ωB97X-D3(BJ) predicts that the transition state of the gas-phase protolysis NbCl5 + (CH3)2NNH2 → Nb(CH3N(CH3)NH)Cl4 + HCl (singlet path) has an imaginary frequency magnitude of 950 cm-1 and a total Hirshfeld charge of the reactant 1 fragment of -0.28 e. ωB97X-D3(BJ) gives the transition state of the gas-phase reaction MoCp2 + SiH3OH → MoH(OSiH3)Cp2 (triplet path; second reactant: a molecular model of a lone silanol, in its smallest model; surface modeled: silica) an imaginary frequency magnitude of 843 cm-1, a total Hirshfeld charge of the reactant 1 fragment of 0.52 e and a sum of atomic spin populations over the first reactant of 1.85. ωB97X-D3(BJ) gives the transition state of the gas-phase abstraction Ru(chd)(CO)3 + OH → Ru(cyclo[CH2CHCHCHCHCH])(CO)3 + H2O (doublet path; chd: 1,3-cyclohexadiene) an imaginary frequency magnitude of 366 cm-1, a total Hirshfeld charge of the reactant 1 fragment of 0.10 e and a sum of atomic spin populations over the first reactant of 0.29. ωB97X-D3(BJ) gives the transition state of the gas-phase reaction Hf(CH3O)(MeCp)2(CH3) + SiH3OH → Hf(OSiH3)(MeCp)2(CH3) + CH3OH (singlet path; second reactant: a molecular model of a lone silanol, in its smallest model; surface modeled: silica) an imaginary frequency magnitude of 406 cm-1 and a total Hirshfeld charge of the reactant 1 fragment of 0.09 e. ωB97X-D3(BJ) predicts that the transition structure for forming SiH3N(CH2)(CH3) and CH4 from SiH3N(CH3)2 and CH3 by gas-phase abstraction (doublet reaction channel) has an imaginary frequency magnitude of 1565 cm-1, a total Hirshfeld charge of the reactant 1 fragment of 0.05 e and a sum of atomic spin populations over the first reactant of 0.46. ωB97X-D3(BJ) gives the transition state of the gas-phase reaction Hf(CH3)2Cp2 + cyclo[NHSiH2NHSiH2] → Hf(cyclo[NSiH2NHSiH2])(CH3)2Cp + CpH (singlet path; second reactant: a molecular model of a silazane ring of two Si; surface modeled: silicon nitride) an imaginary frequency magnitude of 1258 cm-1 and a total Hirshfeld charge of the reactant 1 fragment of 0.06 e. ωB97X-D3(BJ) gives the transition state of the gas-phase ligand exchange Mo(CH2CHCH2)Cp(CO)2 + AlCl3 → MoCpCl(CO)2 + Al(CH2CHCH2)Cl2 (S = 0 pathway, step 1 of 2) an imaginary frequency magnitude of 142 cm-1 and a total Hirshfeld charge of the reactant 1 fragment of 0.43 e. ωB97X-D3(BJ) gives the transition state of the gas-phase abstraction Ru(C2H5)Cp(CO)2 + CH3 → Ru(CH3CH)Cp(CO)2 + CH4 (doublet reaction channel) an imaginary frequency magnitude of 1618 cm-1, a total Hirshfeld charge of the reactant 1 fragment of 0.05 e and a sum of atomic spin populations over the first reactant of 0.48. ωB97X-D3(BJ) gives the transition state of the gas-phase silylation Pt(acac)2 + SiH4 → Pt(SiH3)(acac) + Hacac (singlet path, step 1 of 2; Hacac: acetylacetone (enol), acac: acetylacetonate) an imaginary frequency magnitude of 287 cm-1, a length of the additional Pt-H bond between the two reactants of 1.90 angstrom, a Mayer bond order (MBO) of the additional Pt–H bond linking the reactants of 0.21 and a total Hirshfeld charge of the reactant 1 fragment of 0.04 e. ωB97X-D3(BJ) predicts that the transition state of the gas-phase ligand exchange ReCl5 + Si2H6 → ReHCl4 + SiH3SiH2Cl (triplet path) has an imaginary frequency magnitude of 136 cm-1, a length of the additional Re-Si bond between the two reactants of 3.03 angstrom, a Mayer bond order (MBO) of the additional Re–Si bond linking the reactants of 0.21, a length of the additional Cl-Si bond between the two reactants of 2.89 angstrom, a Mayer bond order (MBO) of the additional Cl–Si bond linking the reactants of 0.16 and a total Hirshfeld charge of the reactant 1 fragment of -0.06 e. ωB97X-D3(BJ) predicts that the saddle point for the gas-phase MoF6 + Al(C2H5)3 → Mo(C2H5)F5 + Al(C2H5)2F ligand-exchange reaction (singlet PES) has an imaginary frequency magnitude of 122 cm-1 and a total Hirshfeld charge of the reactant 1 fragment of 0.20 e. ωB97X-D3(BJ) gives the gas-phase transition state leading from Si(CH3)3(OCH3) and cyclic NHSiH2NHSiH2 to Si(CH3)3(NHSiH2NHSiH2OCH3) (singlet path; second reactant: a molecular model of a silazane ring of two Si; surface modeled: silicon nitride) an imaginary frequency magnitude of 60 cm-1 and a total Hirshfeld charge of the reactant 1 fragment of 0.07 e. ωB97X-D3(BJ) gives the transition state of the gas-phase ligand exchange NbCl5 + SiH3N(CH3)2 → Nb(N(CH3)2)Cl4 + SiH3Cl (singlet path) an imaginary frequency magnitude of 125 cm-1 and a total Hirshfeld charge of the reactant 1 fragment of 0.04 e. ωB97X-D3(BJ) predicts that the Al(CH3)2Cl + N2H4 → Al(NH2NH)(CH3)Cl + CH4 TS (protolysis, gas phase) (singlet PES) has an imaginary frequency magnitude of 1483 cm-1, a length of the additional Al-H bond between the two reactants of 1.77 angstrom, a Mayer bond order (MBO) of the additional Al–H bond linking the reactants of 0.19 and a total Hirshfeld charge of the reactant 1 fragment of -0.05 e. ωB97X-D3(BJ) predicts that the transition state of the gas-phase oxidative addition Rh(C2H4)Cp + CH4 → RhH(C2H4)(CH3)Cp (singlet PES) has an imaginary frequency magnitude of 793 cm-1 and a total Hirshfeld charge of the reactant 1 fragment of 0.08 e. ωB97X-D3(BJ) predicts that the transition state of the gas-phase abstraction Ni(acac)2 + H → Ni(CH3C(O)CHC(CH2)O)(acac) + H2 (quartet path; acac: acetylacetonate) has an imaginary frequency magnitude of 1499 cm-1, a total Hirshfeld charge of the reactant 1 fragment of 0.00 e and a sum of atomic spin populations over the first reactant of 2.54.